Formula; Space group; Functional; Enthalpy of formation [eV atom⁻¹]
hexagonal Al1 B3 N3 P1; P6̄m2, no. 187; r²SCAN+rVV10; 1.41
ScAgSe2; P3m1; r²SCAN; -1.27
monoclinic Se5 Ta1 W1; C2/c, no. 15; PBEsol; -0.13
orthorhombic Cl4 Li2 Mg1; Cmmm, no. 65; PET-MAD-S 1.6+D3(BJ) (machine-learned potential); -2.18